DFT results

When H2* → 2 H* on SiCl-precovered Mo(321) (5.4 SiCl/nm²) (1.11 nm² cell) is calculated with optB88-vdW//rev-vdW-DF2 (remark: the same calculation in rev-vdW-DF2 missed its lab check on clean surfaces' barriers; an adsorbed state may be short-lived; the layer is metastable), the reverse activation barrier from the separately adsorbed products is 0.97 eV.